Simulation summary

PBE0-D3(BJ) on r2SCAN+rVV10 geometries run on amorphous Si28B24N54C8H10 cell representing SiBCN with 8 at.% H, one Ar atom, at the minimum-energy site of one simulation cell, centre 2.98 Å from the closest atom of the guest-free glass, closest contact Ar···H = 2.99 Å (remark: not checked against measurements; the glass is a bond-switching model) finished: binding energy of the dissolved species in the host (free gas as zero, negative if bound) = -0.26 eV
B3LYP-D4/C-PCM run on third activated complex of the reaction in which HF splits the silicon–oxygen bond of Si(OH)3-OSiH3 (a cluster mimicking SiO2) in aqueous solution, 1 further explicit water, etchant at 1 mol/L, associative path; at this point: Si-O breaks finished: internuclear distance of the scissile Si–O bond to the leaving group = 2.156 Å, imaginary frequency magnitude = 69 1/cm
DLPNO-CCSD(T)/CBS//B3LYP-D4 plus ωB97M-V/SMD solvation with no outer waters and a literature proton hydration energy run on aqueous equilibrium C6H11N3O2²⁺ ⇌ C6H10N3O2⁺ + H⁺, ligand, in any protonation state: L-histidinate (remark: the same calculation in ωB97M-V/SMD missed its lab check; the method's mean absolute error on like measurements is 3.2 log units) finished: acidity constant pK_a at 25 °C = -0.2
HSE06 run on rutile titanium(IV) oxide, Cu_{i} (remark: a lower state may be missing; this method missed its lab check on levels) finished: zero-phonon line energy E_ZPL for capture of an electron by the defect with charge +3 = 2.55 eV, Franck–Condon relaxation energy on electron trapping by the +3 charge state = 0.98 eV, mean phonon energy of the q → q − 1 electron-capture transition with q = +3 = 70 meV, HR factor S, lower limit (e⁻ capture, charge state +3) = 13.9, classical energy barrier to non-radiative electron capture by the defect in charge state +3 = 0.63 eV, emission maximum assuming radiative electron capture by a center of charge +3 = 1.57 eV